[GGA-PBE] ZrSiC2 (P63mc), (11-20) surface, 8.2 Å film: CBM depth below vacuum = 2.73 eV
[GGA-PBE] (11-20) CdPbSeTe surface (R3m), 4.4 Å thin film: CBM depth below vacuum = 3.22 eV
[PBEsol+D3(BJ)] rhombohedral bismuth triselenide (R-3m), two-dimensional (2D) nanosheet, 2-layer: CBM depth below vacuum = 4.94 eV
[GGA-PBE] (001) Br2Na4O surface (I4/mmm), 14.5 Å thin film: CBM depth below vacuum = 1.81 eV
[GGA-PBEsol] (11-20) HgSSeZn surface (R3m), 8.1 Å thin film: CBM depth below vacuum = 4.50 eV
[HSE06@PBE] (11-20) GaInO3 surface (R3c), 5.3 Å thin film: CBM depth below vacuum = 5.21 eV
[HSE06] (11-20) GaInSb2 surface (P3m1), 8.9 Å thin film: CBM depth below vacuum = 3.63 eV
[GGA-PBEsol] (11-20) AlAsBSb surface (R3m), 3.8 Å thin film: CBM depth below vacuum = 4.07 eV